* CH$_3$C(O)$_2$CHC(C)O adsorbate on Ru(10$\bar{1}$1): rev-vdW-DF2 minimum bond length from adsorbed-species carbon to surface ruthenium 2.07 Å, minimum bond length from adsorbed-species oxygen to surface ruthenium 2.05 Å, longest carbon-carbon bond length in the adsorbate 1.53 Å, length of the longest C-O bond within the adsorbed species 1.45 Å